DFT results

Within r2SCAN+D3(BJ), Ba2SrCaTa2O9 (space group P-3m1, No. 164) (remark: doubtful: the cell and its end members may not have kept one structure) is found to have an enthalpy of mixing ΔH_mix from the P-3m1 end members Ba3CaTa2O9 and Sr3CaTa2O9 of -4.711 meV atom⁻¹.